GaN, complex of an interstitial H atom and Ca substituting for Ga, charge +1, spin 1/2, about C1 symmetry, nucleus: Ga with 4 N at 1.91 to 1.98 Å, 1.98 Å from the atom with the most spin by PBEsol on HSE06 geometries (remark: the isotropic part lacks core polarization) -> isotropic ⁶⁹Ga hyperfine coupling a -46.9 MHz, axial ⁶⁹Ga hyperfine coupling b (A∥ = a + 2b) 1.66 MHz
β-Ga2O3 (No. 12), complex of Ti substituting for Ga and Si substituting for Ga, charge +1, spin 1/2, on the Ga site with 4 O at a mean 1.84 Å and the Ga site with 6 O at a mean 2.00 Å, about Cs symmetry, nucleus: Ga with 4 O at 1.82 to 1.86 Å, 3.3 Å from the atom with the most spin, mean of 2 alike by PBEsol on HSE06 geometries (remark: rough, as it's sensitive to the k-mesh; the isotropic part lacks core polarization) -> isotropic ⁶⁹Ga hyperfine coupling a 20.6 MHz, axial ⁶⁹Ga hyperfine coupling b (A∥ = a + 2b) 0.96 MHz